harmonic transition-state theory on rev-vdW-DF2 predicts that the dissociation of adsorbed CF$_{3}$ into adsorbed CF$_{2}$ and F on Ir(100) (remark: this method missed its lab check on barriers) has a log10 of the forward rate coefficient in s⁻¹ at 200 °C of 9.8, a log10 of the forward rate coefficient in s⁻¹ at 300 °C of 10.3, a log10 of the forward rate coefficient in s⁻¹ at 400 °C of 10.7 and a log10 of the reverse reaction rate per site in s⁻¹ at unit coverages and 300 °C of 7.0.
harmonic transition-state theory on r²SCAN+rVV10//rev-vdW-DF2 predicts that cleavage of Si$_{3}$H$_{8}$* into SiH$_{3}$SiHSiH$_{3}$* + H* on a tetragonal MoSi$_{2}$(112) slab terminated by Si and pre-covered by 2.4 (CH$_{3}$)$_{3}$CN per nm² (slab area 1.65 × 10⁻¹⁴ cm² per cell) (remark: the same calculation in rev-vdW-DF2 missed its lab check on clean surfaces' barriers; the barrier may be too low, as DFT didn't follow the whole path) has a log10 of the forward rate coefficient in s⁻¹ at 200 °C of 4.0, a log10 of the forward rate coefficient in s⁻¹ at 300 °C of 5.3, a log10 of the forward rate coefficient in s⁻¹ at 400 °C of 6.2 and a decadic logarithm of the reactive sticking coefficient at 300 °C in the absence of blocking by the layer of -8.2.
harmonic transition-state theory on optB88-vdW//rev-vdW-DF2 gives the reaction CCHCHCCHC* → CCHCHC* + CHC* on Rh(111) precovered with 4.0 CO per nm² (1.01 nm² cell) (remark: the same calculation in rev-vdW-DF2 missed its lab check on clean surfaces' barriers) a log10 of the forward rate coefficient in s⁻¹ at 200 °C of -0.7, a log10 of the forward rate coefficient in s⁻¹ at 300 °C of 1.9, a log10 of the forward rate coefficient in s⁻¹ at 400 °C of 3.7 and a log10 of the reverse reaction rate per site in s⁻¹ at unit coverages and 300 °C of 3.4.
harmonic transition-state theory on RPBE//rev-vdW-DF2 gives CH$_{3}$CH$_{2}$I(ads) → CH$_{3}$CHI(ads) + H(ads) on Mo(110) at a PhEt precoverage of 1.7 nm⁻² (1.75 nm² cell, PhEt: ethylbenzene) (remark: the barrier may be far too high, as the path may not begin at the reactant's lowest pose; the layer rearranges into a higher form than its reference, and a lower one may exist; the search may have missed a lower arrangement of the layer; the path may rise further; only an estimate, as no saddle converged; further bonds break past the saddle) a log10 of the forward rate coefficient in s⁻¹ at 200 °C of -8.1, a log10 of the forward rate coefficient in s⁻¹ at 300 °C of -4.4 and a log10 of the forward rate coefficient in s⁻¹ at 400 °C of -1.7.
harmonic transition-state theory on r²SCAN+rVV10//rev-vdW-DF2 gives the reaction AlCl2F* → AlClF* + Cl* on Al-terminated NiAl(100) (remark: the same calculation in rev-vdW-DF2 missed its lab check on barriers) a log10 of the forward rate coefficient in s⁻¹ at 200 °C of 9.9, a log10 of the forward rate coefficient in s⁻¹ at 300 °C of 10.4, a log10 of the forward rate coefficient in s⁻¹ at 400 °C of 10.8, a log10 of the reverse reaction rate per site in s⁻¹ at unit coverages and 300 °C of 9.7 and a log10 of the reaction probability per incident gas molecule at 300 °C of 0.0.
harmonic transition-state theory on r²SCAN+rVV10//rev-vdW-DF2 gives Ru(acac)3* ⟶ Ru(CH$_{3}$C(O)CHC(CH$_{2}$)O)(acac)2* + H* over Ru(0001) at a precoverage of 15.7 Zn nm⁻² (1.59 nm² cell, acac: acetylacetonate) (remark: the same calculation in rev-vdW-DF2 missed its lab check on clean surfaces' barriers; may be too fast, as any rise to the separated fragments isn't counted) a log10 of the forward rate coefficient in s⁻¹ at 200 °C of 1.7, a log10 of the forward rate coefficient in s⁻¹ at 300 °C of 3.5, a log10 of the forward rate coefficient in s⁻¹ at 400 °C of 4.8 and a log10 of the reaction probability per incident gas molecule at 300 °C of -9.9.
harmonic transition-state theory on optB88-vdW//rev-vdW-DF2 gives the reaction COH* → CO* + H* on Si/Ti-terminated Ti5Si3(0001) (remark: the same calculation in rev-vdW-DF2 missed its lab check on barriers; the program warned about an electronic state) a log10 of the forward rate coefficient in s⁻¹ at 200 °C of 11.4, a log10 of the forward rate coefficient in s⁻¹ at 300 °C of 11.7, a log10 of the forward rate coefficient in s⁻¹ at 400 °C of 12.0 and a log10 of the reverse reaction rate per site in s⁻¹ at unit coverages and 300 °C of -7.0.
harmonic transition-state theory on RPBE//rev-vdW-DF2 predicts that the reaction Ni(CH2CHCH2)(Cp)* → Ni(Cp)* + CH2CHCH2* on Ni/Si-terminated NiSi(111) precovered with 5.2 Cl per nm² (slab area 1.16 × 10⁻¹⁴ cm² per cell) (remark: the layer rearranges into a higher form than its reference, and a lower one may exist; the search may have missed a lower arrangement of the layer; may be too fast, as any rise to the separated fragments isn't counted; the reactant is unbound in this method, so this means little) has a log10 of the forward rate coefficient in s⁻¹ at 200 °C of -9.7, a log10 of the forward rate coefficient in s⁻¹ at 300 °C of -6.0 and a log10 of the forward rate coefficient in s⁻¹ at 400 °C of -3.4.
harmonic transition-state theory on r²SCAN+rVV10//rev-vdW-DF2 predicts that the reaction Ru(acac)2(CO)2* + H* → Ru(acac)(CO)2* + Hacac* on Al-terminated RuAl(100) precovered with 11.2 H per nm² (1.61 nm² cell, Hacac: acetylacetone (enol), acac: acetylacetonate) (remark: the same calculation in rev-vdW-DF2 missed its lab check on clean surfaces' barriers; the barrier may be too low, as DFT didn't follow the whole path; DFT didn't follow the whole path; may be too fast, as any rise to the separated fragments isn't counted) has a lg(k$_{f}$/s⁻¹) at 200 °C, site-normalised, unit coverages of -9.1, a lg(k$_{f}$/s⁻¹) at 300 °C, site-normalised, unit coverages of -5.2 and a lg(k$_{f}$/s⁻¹) at 400 °C, site-normalised, unit coverages of -2.4.